Calculated properties

We ran PET-OMat-S (machine-learned potential) on Co2Pd3Si10 (Immm, no. 71) and found that its volume is 14.7 Å³ per atom.

We ran DFT-HSE06 on a (010) surface slab of Tl2Se5 (about 12 Å thick, with Te for the outermost Se) and found that its ionization potential is 4.76 eV.

When a Mn-for-Nb substitution (Mn_Nb) in Nb2CuC (P6_3/mmc, no. 194) (1 in 16) is calculated with DFT-r2SCAN, the lattice constant a is 3.119 Å, the lattice constant c is 12.99 Å, the mean distance from the doped site to its 3 nearest neighbours is 1.960 Å and the change in volume per atom is -2.011 %.

When a Cd-for-Ca substitution (Cd_Ca) in CaFePN (P4/nmm, no. 129) (1 in 8) is calculated with DFT-r2SCAN, the density of states within about 0.4 eV of the Fermi level is 0.343 states/eV per atom.

We ran r2SCAN+SOC on a neutral Pt vacancy in Pt2CuZn (I4/mmm) (32-atom cell) and found that its density of states within about 0.4 eV of the Fermi level is 0.423 states/eV per atom.

When a (110) surface slab of HfTiCu (about 11 Å thick, with Pd for the outermost Cu) is calculated with DFT-PBEsol, the mean distance to the nearest neighbour is 2.653 Å, the height between the outermost atoms is 8.631 Å and the distance from a replaced site to the nearest atom of the rest of the film is 2.602 Å.

We ran DFT-PBEsol on the (100) surface of Cs2IrCl4Br2 (I4/mmm) (11.1 Å film) and found that its density of states within about 0.2 eV of the Fermi level is 0.832 states/eV per atom, its spin polarisation near the Fermi level is -75.36 % and its largest spin moment on one atom is 0.569 μB.

When an Al-for-In substitution (Al_In) in Y2Sc3InN6 (P4mm, no. 99) (1 in 4) is calculated with r2SCAN+SOC, the substitution energy is -1.88 eV.

We ran MS-B86bl on a Pd-for-Si substitution (Pd_Si) in beta-Si3N4 (1 in 18) and found that its net spin moment of the cell is 1.999 μB and its largest spin moment on one atom is 0.790 μB.

We ran PBEsol+DMFT on a (110) surface slab of FeCoAl2 (about 8 Å thick, with Pt for the outermost Co) and found that its largest lasting moment of a d shell in the paramagnet is 1.201 μB, its largest instantaneous moment of a d shell is 1.946 μB and its mass enhancement of the quasiparticles is 2.152.

We ran DFT-r2SCAN on YAu8Al2 (C2/m) and found that its density of states within about 0.4 eV of the Fermi level is 0.270 states/eV per atom.

When the (10-10) surface of BaRuV2O8 (P-3m1, no. 164) (9.5 Å film) is calculated with r2SCAN+D3(BJ)-ATM, the density of states within about 0.2 eV of the Fermi level is 0.352 states/eV per atom, the spin polarisation near the Fermi level is 60.41 % and the largest spin moment on one atom is 0.649 μB.

When a neutral H interstitial (H_i) in Ba2CuO4 (I4/mmm, no. 139) (35-atom cell) is calculated with optPBE-vdW (remark: doubtful: the average over energy may be far from the value at the Fermi level itself, and can even change the other way), the density of states within about 0.4 eV of the Fermi level is 0.504 states/eV per atom.

We ran DFT-PBEsol on neutral antisite Zr on the Bi sublattice (Zr_Bi) in Zr6TiBi2 (P31m, no. 157) (27-atom cell) and found that its density of states within about 0.4 eV of the Fermi level is 0.925 states/eV per atom.

When a (001) surface slab of Sc5Si2Te2 (about 11 Å thick (on the ordered crystal's own axes), with Y for the outermost Sc) is calculated with DFT-HSE06, the density of states within about 0.2 eV of the Fermi level is 0.615 states/eV per atom.

We ran HSEsol on the (100) surface of TiPd3 (I4/mmm, no. 139) (3.9 Å film) and found that its work function is 4.74 eV.

When Ba2HgP2 (Cmc2_1, no. 36) is calculated with DFT-PBEsol, the mean electron mass is 0.16 electron masses.

When PbBiPO5 (P-1, no. 2) is calculated with DFT-HSE06, the mean electron mass is 0.72 electron masses.

When the (100) surface of KMnTe2 (I-4m2, no. 119) (8.5 Å film) is calculated with vdW-DF-C09, the work function is 4.14 eV.

When RbLiTe (P4/nmm, no. 129) is calculated with optB88-vdW, the mean electron mass is 0.21 electron masses.

We ran DFT-PBEsol on the (11-20) surface of Pt3Pd2Zn4 (P-3m1, no. 164) (6.4 Å film) and found that its surface energy is 1.56 J/m².

When the (100) surface of SrPdAuSn2 (P4/nmm, no. 129) (7.0 Å film) is calculated with DFT-HSE06, the work function is 3.78 eV.

We ran DFT-HSE06 on a S-for-O substitution (S_O) (4-fold site) in La2ScPdO6 (C2/m, no. 12) (1 in 18) (remark: doubtful: the cell isn't fully relaxed) and found that its substitution energy is 2.00 eV.

We ran DFT-r2SCAN on Zr substituting for Ru in Ba2LaRuO6 (P-1) (1 in 4) (remark: not the ground state) and found that its net spin moment of the cell is 8 μB and its largest spin moment on one atom is 1.627 μB.

We ran DFT (LDA) on a (001) surface slab of Sc2GaSn3 (about 8 Å thick (on the ordered crystal's own axes), with Ge for the outermost Sn) (remark: doubtful) and found that its density of states within about 0.2 eV of the Fermi level is 0.954 states/eV per atom.

We ran DFT-HSE06 on the (110) surface of CuGaOS (P2_1/c, no. 14) (8.9 Å film) and found that its ionization potential is 6.03 eV.

When the (10-10) surface of KBiTe2 (R-3m, no. 166) (6.5 Å film) is calculated with DFT-HSE06 (remark: doubtful: it includes the strain energy of another functional's geometry), the surface energy is 0.49 J/m².

When a Re-for-Si substitution (Re_Si) in SiO2 (P6_322, no. 182) (1 in 12) is calculated with SCAN+rVV10, the net spin moment of the cell is 3 μB and the largest spin moment on one atom is 2.221 μB.

When an Ag-for-Zn substitution (Ag_Zn) (site 1 of 4) in Ti3NbZn8 (P3m1, no. 156) (1 in 24) is calculated with r2SCAN+rVV10, the density of states within about 0.4 eV of the Fermi level is 0.547 states/eV per atom, the spin polarisation near the Fermi level is -18.65 %, the net spin moment of the cell is 12.85 μB and the largest spin moment on one atom is 1.277 μB.

When the (110) surface of ScIrGa2 (Cmcm) (7.7 Å film) is calculated with DFT-HSE06, the calculated band gap is 0.00 eV.

We ran r2SCAN+SOC on the (100) surface of Y4SiGeS2 (I-4m2, no. 119) (14.1 Å film) and found that its work function is 3.75 eV.

We ran MS1 on LaAu4ZnAl2 (R-3m) and found that its density of states within about 0.4 eV of the Fermi level is 0.383 states/eV per atom.